Calculated properties

Calculations on a vacancy on the Si site near the SiO2-on-4H-SiC(1-100) interface (4H-SiC region, 2.1 Å from interface no. 2, 4 C in the site's first coordination shell) with r²SCAN (remark: one site in one model; the defect moves or rebonds away from this site; includes a wider rearrangement of the stack; the same calculation in HSE06 missed its lab check) yield an E(+2/+1) − EV in terms of the 4H-SiC valence band edge of 0.77 eV, an E(+1/0) − EV in terms of the 4H-SiC valence band edge of 2.14 eV and an E(0/-2) − EV in terms of the 4H-SiC valence band edge of 2.25 eV.